Simulation summary

Crystal	Space group	Case	Method	Total magnetic moment change ΔM upon vacancy formation [μ_B]
As$_2$Ge$_3$Sr$_{16}$Te$_7$	P1	neutral vacancy on the Te sublattice	r²SCAN+rVV10	0.00